the gas-phase dissociative ionization e⁻ + NI2 → NI + I⁺ + 2 e⁻ by PBE0-D3(BJ)//ωB97X-D3(BJ) (remark: not checked against measurements) => thermodynamic threshold (T = 0 K) 11.67 eV
an isolated pair of neutral Be and Mn atoms, lowest electronic state found, spin-unrestricted by scalar-relativistic LDA (remark: unlike r2SCAN's) => N↑ − N↓ at 1.8 Å separation 3
bare Ru(0001), band of the B-Cl stretch of Cl bonded to B and Ru (mixed with the Ru-B stretch of B bonded to two Cl and three Ru; one mode per cell) at the reacting site after the step BCl3 → BCl2* + Cl*, 1.0 nm² cell by rev-vdW-DF2 (remark: such values missed their lab check in r2SCAN+rVV10; the product may have lower forms) => vibrational frequency in the harmonic approximation 585 cm^-1
HCl* → Cl* + H* on N-precovered Rh(111) (6.0 N/nm²), 1.01 nm² cell by harmonic transition-state theory on rev-vdW-DF2 (remark: this method missed its lab check on clean surfaces' barriers; the layer has a lower arrangement that the search missed; the layer rearranges into a lower form than its reference; any barrier to entering the layer is left out) => log10 of the unblocked reaction probability per gas-surface encounter at 300 °C (no blocking by the layer) 0.0
gas-phase dissociative ionization e⁻ + AsH2Et → AsH2 + C2H5⁺ + 2 e⁻ by ωB97M-V//ωB97X-D3(BJ) (remark: not checked against measurements) => thermodynamic threshold (T = 0 K) 10.54 eV
bilayer of a-Al₂O₃ on top of a-InGaZn₄O₇, O vacancy with added 2 H (charge +2; 1.4 Å into the amorphous Al2O3 from the interface; nearest its centre are Al at 1.3 Å, O at 1.4 Å and O at 1.5 Å) in a stack by PBEsol on HSE06 geometries (remark: atoms' shifts narrowly missed their lab check; one small model of the interface; includes a wider rearrangement of the stack) => defect-induced initial-state Ga 2p core-level shift for one atom 3.1 Å from the defect center -0.06 eV, defect-induced initial-state Zn 2p core-level shift for one atom 3.2 Å from the defect center 0.80 eV, defect-induced initial-state Al 2p core-level shift for one atom 3.4 Å from the defect center 0.83 eV, defect-induced initial-state O 1s core-level shift for one atom 3.5 Å from the defect center -0.07 eV, defect-induced initial-state O 1s core-level shift for one atom 3.6 Å from the defect center 2.09 eV, defect-induced initial-state O 1s core-level shift for one atom 3.7 Å from the defect center 0.56 eV
diamond cubic Si [Fd-3m], B on Si's site next to In on Si's site, charge -1, spin 1/2, about C3v symmetry, nucleus: Si with 1 B at 2.04 Å and 3 Si at 2.39 Å, 2.04 Å from the atom with the most spin, mean of 3 alike by PBEsol on HSE06 geometries (remark: the isotropic part lacks core polarization) => ²⁹Si isotropic hf coupling (A_xx + A_yy + A_zz)/3 8.94 MHz, anisotropic HF interaction constant b for ²⁹Si (defined by A∥ = a + 2b) -1.28 MHz
β-Si3N4(0001) with 6.0 NH2 and 6.0 NH per nm², B atom (bonded to 3 H, and to N of the surface) of intact adsorbed BH3, coverage 0.67 per nm² by HSE06 ΔSCF on r²SCAN+rVV10 geometries (remark: not checked against measurements) => B 1s CLS relative to B coordinated to 3 H in an isolated BH₃ molecule -5.87 eV